Computed values

| Crystal | System | Method | Remark | Result |
|---|---|---|---|---|
| CH3CH* + O* → CH3C* + OH* step on the (10-11) surface of Ru | - | harmonic transition-state theory on RPBE//rev-vdW-DF2 | - | log10 of the forward rate constant in s⁻¹ at 200 °C, per site at unit coverages 3.4; log10 of the forward rate constant in s⁻¹ at 300 °C, per site at unit coverages 5.3; log10 of the forward rate constant in s⁻¹ at 400 °C, per site at unit coverages 6.6; log10(k_rev/s⁻¹) at 300 °C, per site at unit coverages 3.3 |
| splitting of Al(C2H5)3I* into Al(C2H5)2I* and C2H5* on the Al3Ti(110) surface with aluminum as the outermost layer | - | harmonic transition-state theory on RPBE//rev-vdW-DF2 | the saddle is mainly another motion than the bond's breaking | log10(k_1/s⁻¹), forward step, T = 200 °C 9.4; log10(k_1/s⁻¹), forward step, T = 300 °C 10.0; log10(k_1/s⁻¹), forward step, T = 400 °C 10.5; log10(k_rev/s⁻¹) at 300 °C, per site at unit coverages 7.1 |
| elementary step SiI* + * → I* + Si* on Mo(110) with 16.9 Si/nm² pre-adsorbed | surface cell area 1.12 nm² | harmonic transition-state theory on rev-vdW-DF2 | this method missed its lab check on clean surfaces' barriers; the surface itself rearranges; the barrier may be too high, as the path starts above the reactants' lowest state; the saddle has no imaginary mode on a rigid slab | log10(k_1/s⁻¹), forward step, T = 200 °C 8.7; log10(k_1/s⁻¹), forward step, T = 300 °C 9.5; log10(k_1/s⁻¹), forward step, T = 400 °C 10.0 |
| the reaction BCl* + H* → HCl* + B* on Ir(111) | - | harmonic transition-state theory on RPBE//rev-vdW-DF2 | only an estimate, as no saddle converged | log10 of the forward rate constant in s⁻¹ at 200 °C, per site at unit coverages -6.8; log10 of the forward rate constant in s⁻¹ at 300 °C, per site at unit coverages -3.3; log10 of the forward rate constant in s⁻¹ at 400 °C, per site at unit coverages -0.8; log10(k_rev/s⁻¹) at 300 °C, per site at unit coverages 12.7 |
| elementary step SiHI2* + * → SiHI* + I* on NiSi2(111) with Si termination | - | harmonic transition-state theory on RPBE//rev-vdW-DF2 | - | log10(k_1/s⁻¹), forward step, T = 200 °C 5.5; log10(k_1/s⁻¹), forward step, T = 300 °C 6.7; log10(k_1/s⁻¹), forward step, T = 400 °C 7.6; log10(k_rev/s⁻¹) at 300 °C, per site at unit coverages 5.8 |
| dissociation step *CHCHO → *HCO + *CH on the (111) facet of Pt | - | harmonic transition-state theory on rev-vdW-DF2 | this method missed its lab check on barriers | log10(k_1/s⁻¹), forward step, T = 200 °C 4.9; log10(k_1/s⁻¹), forward step, T = 300 °C 6.3; log10(k_1/s⁻¹), forward step, T = 400 °C 7.3; log10(k_rev/s⁻¹) at 300 °C, per site at unit coverages -0.2 |
| elementary step SiH3N(CH3)2* + * → SiH2N(CH3)2* + H* on NbSi2(10-12) with Si termination | - | harmonic transition-state theory on r2SCAN+rVV10//rev-vdW-DF2 | the same calculation in rev-vdW-DF2 missed its lab check on barriers; it probably has a faster way to split | log10(k_1/s⁻¹), forward step, T = 200 °C 13.0; log10(k_1/s⁻¹), forward step, T = 300 °C 13.1; log10(k_1/s⁻¹), forward step, T = 400 °C 13.1; log10(k_rev/s⁻¹) at 300 °C, per site at unit coverages 8.1; log10 of the reactive uptake coefficient per gas-surface collision at T = 300 °C 0.0 |
| reaction Al(N(CH3)2)2I* → Al(N(CH3)2)I* + N(CH3)2* on Al-terminated θ-CuAl2(001) | - | harmonic transition-state theory on rev-vdW-DF2 | this method missed its lab check on barriers | log10(k_1/s⁻¹), forward step, T = 200 °C 4.1; log10(k_1/s⁻¹), forward step, T = 300 °C 5.8; log10(k_1/s⁻¹), forward step, T = 400 °C 7.0; log10(k_rev/s⁻¹) at 300 °C, per site at unit coverages 6.3; log10 of the reactive uptake coefficient per gas-surface collision at T = 300 °C 0.0 |
| reaction Mo(N(CH3)2)3(NH3)* → Mo(N(CH3)2)2(NH3)* + N(CH3)2* on Mo/N-terminated β-Mo2N(001) | - | harmonic transition-state theory on optB88-vdW//rev-vdW-DF2 | the same calculation in rev-vdW-DF2 missed its lab check on barriers | log10(k_1/s⁻¹), forward step, T = 200 °C 11.7; log10(k_1/s⁻¹), forward step, T = 300 °C 11.9; log10(k_1/s⁻¹), forward step, T = 400 °C 12.1; log10(k_rev/s⁻¹) at 300 °C, per site at unit coverages 3.4 |
| the reaction RuH2(PF3)3* → RuH(PF3)3* + H* on Ru/Si-terminated CsCl-type RuSi(110) | - | harmonic transition-state theory on optB88-vdW//rev-vdW-DF2 | the same calculation in rev-vdW-DF2 missed its lab check on barriers | log10(k_1/s⁻¹), forward step, T = 200 °C 9.1; log10(k_1/s⁻¹), forward step, T = 300 °C 9.9; log10(k_1/s⁻¹), forward step, T = 400 °C 10.4; log10(k_rev/s⁻¹) at 300 °C, per site at unit coverages 7.5 |
| bond-breaking step that turns adsorbed Si2Cl6 into adsorbed SiCl2SiCl3 plus chlorine adatom on Co/Si-terminated CoSi(100) | - | harmonic transition-state theory on rev-vdW-DF2 | this method missed its lab check on barriers | log10(k_1/s⁻¹), forward step, T = 200 °C 11.2; log10(k_1/s⁻¹), forward step, T = 300 °C 11.5; log10(k_1/s⁻¹), forward step, T = 400 °C 11.7; log10 of the reactive uptake coefficient per gas-surface collision at T = 300 °C 0.0 |
| the reaction Al(CH3)2F* → Al(CH3)2* + F* on Rh(111) | - | harmonic transition-state theory on rev-vdW-DF2 | this method missed its lab check on barriers | log10(k_1/s⁻¹), forward step, T = 200 °C -2.2; log10(k_1/s⁻¹), forward step, T = 300 °C 0.5; log10(k_1/s⁻¹), forward step, T = 400 °C 2.4; log10(k_rev/s⁻¹) at 300 °C, per site at unit coverages 11.9; log10 of the reactive uptake coefficient per gas-surface collision at T = 300 °C -0.6 |
| surface reaction cyclo[C(CH2CH3)(SiH2)CHCHCHCH](ads) → cyclo[C(CH2CH3)(SiH)CHCHCHCH](ads) + H(ads) on NiSi(111) with mixed Ni/Si termination | - | harmonic transition-state theory on optB88-vdW//rev-vdW-DF2 | the same calculation in rev-vdW-DF2 missed its lab check on barriers; the surface itself rearranges; a lower path, on which other bonds change too, may exist; the barrier may be too low, as DFT didn't follow the whole path | log10(k_1/s⁻¹), forward step, T = 200 °C 9.3; log10(k_1/s⁻¹), forward step, T = 300 °C 10.0; log10(k_1/s⁻¹), forward step, T = 400 °C 10.4; log10(k_rev/s⁻¹) at 300 °C, per site at unit coverages 3.1 |
| the reaction CH3O* → CH3* + O* on Al/Co-terminated CoAl(110) | - | harmonic transition-state theory on optB88-vdW//rev-vdW-DF2 | the same calculation in rev-vdW-DF2 missed its lab check on barriers | log10(k_1/s⁻¹), forward step, T = 200 °C -1.5; log10(k_1/s⁻¹), forward step, T = 300 °C 1.1; log10(k_1/s⁻¹), forward step, T = 400 °C 2.9; log10(k_rev/s⁻¹) at 300 °C, per site at unit coverages -5.1 |
| elementary step SiHBr3* → SiHBr2* + Br* over the silicon-terminated (021) facet of C49-phase TiSi2 (axis convention a < c < b) | - | harmonic transition-state theory on optB88-vdW//rev-vdW-DF2 | the same calculation in rev-vdW-DF2 missed its lab check on barriers; the saddle is mainly another motion than the bond's breaking; further bonds break past the saddle | log10(k_1/s⁻¹), forward step, T = 200 °C 10.4; log10(k_1/s⁻¹), forward step, T = 300 °C 10.7; log10(k_1/s⁻¹), forward step, T = 400 °C 11.0; log10(k_rev/s⁻¹) at 300 °C, per site at unit coverages -0.4; log10 of the reactive uptake coefficient per gas-surface collision at T = 300 °C -1.8 |
| the reaction RhI2* → RhI* + I* on Al/Rh-terminated RhAl(110) | - | harmonic transition-state theory on RPBE//rev-vdW-DF2 | - | log10(k_1/s⁻¹), forward step, T = 200 °C 6.8; log10(k_1/s⁻¹), forward step, T = 300 °C 7.8; log10(k_1/s⁻¹), forward step, T = 400 °C 8.5; log10(k_rev/s⁻¹) at 300 °C, per site at unit coverages 9.3 |
| reaction Ta((CH3)3CN)(N(CH3)2)2(NH3)* → Ta((CH3)3CN)(N(CH3)2)(NH3)* + N(CH3)2* on N-terminated ε-TaN(10-11) | - | harmonic transition-state theory on RPBE//rev-vdW-DF2 | the barrier may be too low, as DFT didn't follow the whole path | log10(k_1/s⁻¹), forward step, T = 200 °C 6.3; log10(k_1/s⁻¹), forward step, T = 300 °C 7.6; log10(k_1/s⁻¹), forward step, T = 400 °C 8.6; log10(k_rev/s⁻¹) at 300 °C, per site at unit coverages -2.6 |
| reaction dmap* → CH3N(CH2)CH2CH(CH3)O* + H* on Ni(111) | dmap: 1-dimethylamino-2-propoxide | harmonic transition-state theory on optB88-vdW//rev-vdW-DF2 | the same calculation in rev-vdW-DF2 missed its lab check on barriers | log10(k_1/s⁻¹), forward step, T = 200 °C 3.9; log10(k_1/s⁻¹), forward step, T = 300 °C 5.5; log10(k_1/s⁻¹), forward step, T = 400 °C 6.6; log10(k_rev/s⁻¹) at 300 °C, per site at unit coverages 5.6 |
| Ti(NH3)I2(ad) → Ti(NH2)(HI)I(ad) on TiN(100) (N/Ti-terminated) | - | harmonic transition-state theory on rev-vdW-DF2 | this method missed its lab check on barriers; only an estimate, as no saddle converged | log10(k_1/s⁻¹), forward step, T = 200 °C 2.2; log10(k_1/s⁻¹), forward step, T = 300 °C 4.1; log10(k_1/s⁻¹), forward step, T = 400 °C 5.4; log₁₀ of the backward rate constant k_b (s⁻¹) at 300 °C 13.1 |
| HI* → H* + I* on Al/Ni-terminated NiAl(110) | - | harmonic transition-state theory on r2SCAN+rVV10//rev-vdW-DF2 | the same calculation in rev-vdW-DF2 missed its lab check on barriers; no saddle, as the path falls straight to the products | log10(k_1/s⁻¹), forward step, T = 200 °C 12.3; log10(k_1/s⁻¹), forward step, T = 300 °C 12.3; log10(k_1/s⁻¹), forward step, T = 400 °C 12.3; log10(k_rev/s⁻¹) at 300 °C, per site at unit coverages -2.6; log10 of the reactive uptake coefficient per gas-surface collision at T = 300 °C 0.0 |
| splitting of adsorbed SiI into iodine and silicon adatoms on the nickel-terminated (100) face of delta-phase Ni2Si (axes chosen so that b < a < c) | - | harmonic transition-state theory on optB88-vdW//rev-vdW-DF2 | the same calculation in rev-vdW-DF2 missed its lab check on barriers; a bond is so stretched that an adsorbate may be little more than its pieces | log10(k_1/s⁻¹), forward step, T = 200 °C 10.3; log10(k_1/s⁻¹), forward step, T = 300 °C 10.6; log10(k_1/s⁻¹), forward step, T = 400 °C 10.9 |
| reaction Al(CH3CH(CH2)CH3)(acac)* → Al(CH3CH(CH2)CH3)* + acac* on Al-terminated RuAl(100) | acac: acetylacetonate | harmonic transition-state theory on rev-vdW-DF2 | this method missed its lab check on barriers; DFT didn't follow the whole path | log10(k_1/s⁻¹), forward step, T = 200 °C -8.8; log10(k_1/s⁻¹), forward step, T = 300 °C -4.7; log10(k_1/s⁻¹), forward step, T = 400 °C -1.7; log10(k_rev/s⁻¹) at 300 °C, per site at unit coverages 11.5 |
| reaction Al(N(CH3)3)* → Al* + N(CH3)3* on Al-terminated γ-TiAl(110) | - | harmonic transition-state theory on RPBE//rev-vdW-DF2 | may include the slab's own magnetism | log10(k_1/s⁻¹), forward step, T = 200 °C 6.7; log10(k_1/s⁻¹), forward step, T = 300 °C 7.8; log10(k_1/s⁻¹), forward step, T = 400 °C 8.7; log10(k_rev/s⁻¹) at 300 °C, per site at unit coverages 10.3 |
| Hf–NH2 bond cleavage in adsorbed Hf(NH2), giving Hf* + NH2*, on Hf/N-terminated HfN(100) | - | harmonic transition-state theory on RPBE//rev-vdW-DF2 | the program warned about an electronic state | log10(k_1/s⁻¹), forward step, T = 200 °C 0.2; log10(k_1/s⁻¹), forward step, T = 300 °C 2.4; log10(k_1/s⁻¹), forward step, T = 400 °C 4.0; log10(k_rev/s⁻¹) at 300 °C, per site at unit coverages 11.7 |